Calculated properties

Hg7S6Se [Imm2] / DFT (LDA) / cell volume per atom: 25.2 Å³/atom
W-Mo compound WMo2 [P-3m1, trigonal], biaxial ε∥ = +3.6%, (0001) plane / DFT-PBEsol / cell volume per atom: 16.1 Å³/atom